DFT results

| crystal | space group | method | enthalpy of formation [eV per atom] | experiment |
|---|---|---|---|---|
| MgNi$_6$O$_7$ | R$\bar{3}$, No. 148 | r2SCAN+rVV10 | -1.5 | - |
| TiO$_2$ (titanium dioxide) | P$\bar{3}$m1, No. 164 | r²SCAN | -3.2 | TiO2 (rutile, P42/mnm): formation enthalpy -945 kJ/mol, or -3.26 eV/atom (298.15 K) |
| Mg$_2$Ir$_5$AlB$_2$ | P4/mbm, No. 127 | r²SCAN | -0.7 | - |
| NaCoF$_3$ | Cc, No. 9 | PBE | -2.1 | - |
| ScTi3S6 | R-3 | r²SCAN | -1.7 | - |
| As2O3 | R3m | r2SCAN+D4 | -1.2 | As2O3 (phase not stated): formation enthalpy -154.1 kcal/mol, or -1.336 eV/atom (298 K) |
| CaMnO2(OH)2 | C2/c | PBE | -1.8 | - |
| LuPdTe | F-43m | r²SCAN | -0.9 | - |
| MnPt$_2$N | I4/mmm, No. 139 | PBE | 0.0 | - |
| Th$_3$CoNi$_2$Al$_3$ | P$\bar{6}$2m, No. 189 | r²SCAN | -0.5 | - |
| Lu$_3$Os$_8$B$_6$ | Fmmm, No. 69 | r²SCAN | -0.4 | - |
| BiIn$_2$Te$_2$ | R$\bar{3}$m, No. 166 | r2SCAN+rVV10 | -0.3 | - |
| Li2NiTiO4 | P2/m | r2SCAN+U | -2.4 | - |
| β′-NbRu | - | PBE | -0.2 | - |
| BOF | Pmn21 | r2SCAN+D4 | -2.7 | B3O3F3 (phase not stated): formation enthalpy -2454 kJ/mol (298.15 K, solution calorimetry) |
| Ti$_3$Co$_7$B$_2$ | R$\bar{3}$m, No. 166 | PBE | -0.4 | - |